Calculated properties

Y2CuHfO6 [Pbcn]
functional: DFT (r2SCAN)
largest atom-resolved magnetic moment: 0.53 μB
net magnetization: 0.00 T
E(lowest non-FM order) − E(FM): -114 meV per magnetic atom

Pd2Au2MoTe5 [P4/mmm]
functional: r2SCAN+rVV10
density: 9.76 g cm⁻³
E_compound − E_competing phases: 291 meV atom⁻¹
crystal binding energy relative to isolated atoms: 3.48 eV/atom
N(E_F): 0.61 per eV per atom

Cs3Cd2VS6 [C2/c], (111)-oriented surface
functional: r2SCAN+rVV10
surface energy: 0.20 J m⁻²

MgNi3Pd4 [P4/mmm], (114)-oriented surface
functional: DFT (r2SCAN)
surface energy: 1.53 J m⁻²

LaAuRuO4 [Pbcm]
functional: DFT (r2SCAN)
largest atom-resolved magnetic moment: 0.92 μB
net magnetization: 0.00 T
spin polarization ratio at the Fermi energy (absolute value): 0.00 %
E(lowest non-FM order) − E(FM): -8 meV per magnetic atom

YScHfSe5 [C2/m]
functional: r2SCAN+rVV10
volume per atom: 26.4 Å3/atom

ScCrF5 [P-1]
functional: r2SCAN+U
calculated E_g^dir: 2.80 eV

Ti3PtP2 [Pnma]
functional: r2SCAN+rVV10
enthalpy of formation: -1.19 eV/atom

Pt3RhO5 [P1]
functional: DFT (r2SCAN)
remark: the magnetic order is undecided
net magnetization: 0.06 μB/atom

BaY2Mg2C3 [P-1]
functional: DFT (r2SCAN)
remark: the magnetic order is undecided
net magnetization: 0.01 μB/atom

Mo2O5 [C2/m]
functional: r2SCAN+U
calculated band gap: 1.43 eV

Nb2MnFe3 [P63/mmc], (0001)-oriented surface
functional: DFT (r2SCAN)
surface energy: 2.55 J m⁻²

AgCu2PO4 [P-42c]
functional: r2SCAN+rVV10
net magnetization: 0.00 μB/atom

Co3Al2 [I4/mmm], double counting: fixed, bands: r2scan, kelvin: 600
functional: r2SCAN+DMFT at 600 K with a fixed double counting, paramagnetic
gap in the paramagnetic DMFT spectral function: 0.0 eV
maximum persistent local magnetic moment along one axis in the paramagnetic state (DMFT): 0.59 μB
largest equal-time local moment along one axis in DMFT: 1.45 μB

Co3Rh2Pd [R32]
functional: DFT (r2SCAN)
volume per atom: 12.8 Å3/atom

Au2MoCO6 [P-1]
functional: r2SCAN+rVV10
volume per atom: 13.8 Å3/atom

Mn2RhIr [P4/mmm], reaction: release_Mn
functional: the RPA on a reaction (on r2SCAN's orbitals)
ΔE_rxn for Mn(s) release (RPA): 0.60 eV per Mn atom

Cu4Ti3S6 [P21/m]
functional: DFT (r2SCAN)
remark: the magnetic order is undecided
net magnetization: 0.10 μB/atom

KHf2V3O12 [R-3c]
functional: r2SCAN+rVV10
incompressibility: 91 GPa

LaCoO3 [C2/c]
functional: hybrid DFT (HSE06)
calculated E_g^dir: 2.63 eV
density: 7.21 g cm⁻³
E_compound − E_competing phases: 2 meV atom⁻¹
expt.: LaCoO3 (R-3c): density = 7280 kg/m³ (298 K, from lattice constants); LaCoO3 (perovskite, R-3c): band gap = 0.5 eV (low-spin state, t2g to eg gap)

Mo2Sb3P2 [Imm2]
functional: r2SCAN+rVV10
volume per atom: 21.1 Å3/atom

KSrBe2(BO3)2F [P63/m]
functional: DFT (r2SCAN)
net magnetization: 0.00 μB/atom

PdB [P63/mmc]
functional: DFT (r2SCAN)
enthalpy of formation: -0.04 eV/atom

NiScAlS4 [Pnma], spin polarisation off
functional: r2SCAN+rVV10
density: 3.22 g cm⁻³
crystal binding energy relative to isolated atoms: 4.85 eV/atom

CrMn7BeAl3B8 [Pmm2]
functional: DFT (r2SCAN)
volume per atom: 9.3 Å3/atom

CaTiC [P-3m1]
functional: DFT (r2SCAN)
remark: the magnetic order is undecided
largest atom-resolved magnetic moment: 0.09 μB
net magnetization: 0.06 T
spin polarization ratio at the Fermi energy (absolute value): 1 %

SrTiO2 [P4/mmm]
functional: r2SCAN+U
enthalpy of formation: -2.87 eV/atom

Cr2GaGe [P21]
functional: DFT (r2SCAN)
net magnetization: 0.00 μB/atom

Be4Sn5As4 [F-43m]
functional: DFT (r2SCAN)
enthalpy of formation: 0.69 eV/atom

ZnCN2 [I-4m2]
functional: r2SCAN+rVV10
calculated E_g^dir: 3.91 eV

Al2V2S5 [R-3m]
functional: hybrid DFT (HSE06)
calculated band gap: 1.47 eV

SrCoSb2S5 [P212121]
functional: DFT (r2SCAN)
largest atom-resolved magnetic moment: 2.41 μB
net magnetization: 0.00 T
E(lowest non-FM order) − E(FM): -28 meV per magnetic atom